First-principles data

Calculations on the initial uptake of RuO4 after the inhibitor 1,2,4-triazole (100 Pa; a full layer wherever it stays) on Ru(0001) (bare) versus SiOCH, represented by methylated amorphous SiO₂ with 2.8 Si–CH₃ and 1.4 OH per nm² (precursor at 10 Pa) with transition-state theory on rev-vdW-DF2//r²SCAN+rVV10 (no better than guessing on published processes) (remark: this method missed its lab check on sticking probabilities; first steps on ideal surfaces, not a film's selectivity; one patch of a glass that a learned potential made; the slab may have a lower form; this approach missed its lab check on selectivity; uptake on Ru(0001) may be too high; uptake on SiOCH may be too low) yield a decadic logarithm of the uptake rate ratio r(Ru(0001))/r(SiOCH) at 150 °C of 13.8, a decadic logarithm of the uptake rate ratio r(Ru(0001))/r(SiOCH) at 250 °C of 11.9 and a decadic logarithm of the uptake rate ratio r(Ru(0001))/r(SiOCH) at 350 °C of 10.6.